PBEsol gives a neutral La vacancy (site 1 of 2) in AsLa8Si5 (I-4, No. 82) (supercell size: 28 atoms) (remark: doubtful: the average over energy may be far from the value at the Fermi level itself, and can even change the other way) a N(E) within ~0.4 eV of E_F of 0.682 states/eV per atom.
HSE06 gives a neutral Ga vacancy in GaGeSnY2 (P21/m, No. 11) (supercell size: 30 atoms) a N(E) within ~0.4 eV of E_F of 0.407 states/eV per atom.
PBEsol gives a neutral Ti antisite on the P site in PScTi (P4/nmm, No. 129) (supercell size: 48 atoms) a N(E) within ~0.4 eV of E_F of 0.856 states/eV per atom.
PBEsol predicts that a neutral Si antisite on the Ir site in IrSi3Th (I4mm, No. 107) (supercell size: 25 atoms) has a N(E) within ~0.4 eV of E_F of 0.468 states/eV per atom.
HISS gives W substituting for Ta in TiSi3TaC5 (P3m1) (1 in 4) a N(E) within ~0.4 eV of E_F of 0.123 states/eV per atom.
r²SCAN predicts that Ni5Ge2 (Cccm) has a N(E) within ~0.4 eV of E_F of 0.682 states/eV per atom.
r²SCAN predicts that Al-site Fe (site 3 of 3) in Al6Co5Ni (P2/m, No. 10) (1 in every 18 substituted) (remark: doubtful) has a N(E) within ~0.4 eV of E_F of 0.338 states/eV per atom, a degree of spin polarisation around E_F of 27.10 %, a total spin moment per cell of 8.845 Bohr magnetons and a largest single-site spin moment (m_max) of 3.058 Bohr magnetons.
MS-B86bl gives Pd-site Au (next to 2 In and 10 Pd) in InPd5 (R32, No. 155) (1 in every 20 substituted) (remark: doubtful) a N(E) within ~0.4 eV of E_F of 0.903 states/eV per atom.